{"formula": "NaCaSb", "sg": "Pnma, orthorhombic", "xc": "r²SCAN+rVV10", "bulk modulus K [GPa]": 35}
{"formula": "half-Heusler MnCoSb", "sg": "F-43m, cubic", "xc": "r²SCAN", "bulk modulus K [GPa]": 103}
{"formula": "Li3CdSbO5", "sg": "P-1", "xc": "r²SCAN", "bulk modulus K [GPa]": 92}
{"formula": "Cd4ZnO5", "sg": "Cmc21", "xc": "r²SCAN+rVV10", "bulk modulus K [GPa]": 140}
{"formula": "Na11V4O16", "sg": "Pm, monoclinic", "xc": "r²SCAN+U", "bulk modulus K [GPa]": 40}
{"formula": "K2Ag3Cd", "sg": "P63/mmc, hexagonal", "xc": "r²SCAN+rVV10", "bulk modulus K [GPa]": 37}
{"formula": "In", "sg": "Cmcm, orthorhombic", "xc": "r²SCAN+rVV10", "bulk modulus K [GPa]": 45, "experiment": "In (I4/mmm): bulk modulus 41 GPa (298 K)"}
{"formula": "Sc2GaTe", "sg": "I41/amd, tetragonal", "xc": "r²SCAN", "bulk modulus K [GPa]": 68}
{"formula": "Sc2ZrCo3Si3", "sg": "Pnma, orthorhombic", "xc": "r²SCAN", "bulk modulus K [GPa]": 143}
{"formula": "RbZr10O4N8", "sg": "P21/m, monoclinic", "xc": "r²SCAN", "bulk modulus K [GPa]": 132}
{"formula": "TaW3Bi", "sg": "P4/nmm, tetragonal", "xc": "r²SCAN+rVV10", "bulk modulus K [GPa]": 97}
{"formula": "PdIn7V7O28(SO4)", "sg": "P1, triclinic", "xc": "GGA-PBEsol", "bulk modulus K [GPa]": 78}